1. BiAsS3 in Pnma, (010) surface, 5.7 Å film: HISS (remark: doubtful: it includes the strain energy of another functional's geometry) surface energy 0.22 J/m2
2. Ca-Cu-Zn-Ga compound Ca<sub>2</sub>Cu<sub>3</sub>ZnGa<sub>4</sub> in #115, neutral Zn-on-Ga antisite (site 1 of 3), 30-atom cell: BEEF-vdW density of states within about 0.4 eV of the Fermi level 0.417 states/eV per atom
3. PtSnS<sub>3</sub>Te in #8, substitutional Bi on the Te site (site 1 of 2), 1 in 4: rVV10 substitution energy 0.24 eV
4. fluorite-type platinum dialuminide in #225, substitutional Cd on the Al site, 1 in 16: BEEF-vdW density of states within about 0.4 eV of the Fermi level 0.394 states/eV per atom
5. Mg<sub>5</sub>SSe<sub>4</sub> in #71, (010) surface plane, 8.1 Å film: r2SCAN+D3(BJ) ionization energy 5.47 eV
6. Ti-Ta-Nb compound Ti<sub>3</sub>TaNb in #12, (110) surface plane, 6.4 Å film: HSE06 calculated band gap 0.00 eV
7. ZrTiSeTe3 in Pm: HSEsol (remark: doubtful: the average over energy may be far from the value at the Fermi level itself, and can even change the other way) density of states within about 0.4 eV of the Fermi level 0.229 states/eV per atom
8. lanthanum bismuth oxide (LaBiO<sub>4</sub>) in #15: PBEsol calculated smallest direct gap 1.012 eV
9. nickel orthosilicate (Ni<sub>2</sub>SiO<sub>4</sub>) in #227, substitutional Fe on the Ni site, 1 in 8: PBEsol (remark: doubtful) calculated widest gap near the Fermi level 0.723 eV
10. Ta-Fe-Al compound TaFe<sub>4</sub>Al<sub>3</sub> in #123: PBEsol+DMFT largest lasting moment of a d shell in the paramagnet 0.929 μB, largest instantaneous moment of a d shell 1.879 μB
11. Ir-Co-Ni compound Ir<sub>6</sub>CoNi in #12: BEEF-vdW density of states within about 0.4 eV of the Fermi level 1.170 states/eV per atom, spin polarisation near the Fermi level -5.76 %, largest spin moment on one atom 1.522 μB
12. LaTi2Rh2 in I4/mmm: vdW-DF2 density of states within about 0.4 eV of the Fermi level 0.933 states/eV per atom
13. palladium indium selenide (Pd<sub>5</sub>InSe) in #123, substitutional Sc on the In site, 1 in 4: HSE06 substitution energy -1.59 eV
14. tantalum nickel silicide (TaNiSi) in #166, (11-20) surface plane, 7.7 Å film: r2SCAN+rVV10 density of states within about 0.2 eV of the Fermi level 0.709 states/eV per atom
15. NbFeLaBaO<sub>6</sub> in #82, substitutional N on the O site (6-fold site), 1 in 24: r2SCAN lattice constant a 5.665 Å, lattice constant c 8.211 Å, mean distance from the doped site to its 2 nearest neighbours 1.964 Å, change in volume per atom 0.555 %
16. MgCdZn2Se4 in Pmm2, neutral Zn-on-Cd antisite, 32-atom cell, from the pure elements: HSE06 defect formation energy -0.19 eV